According to GGA-PBEsol, MgCd5Te6 (space group Pm) has a highest Γ-point phonon frequency of the simulation cell of 250.1 cm-1 and a MgTe–CdTe mixing energy (R3m endmembers as reference) of 1.246 meV/atom.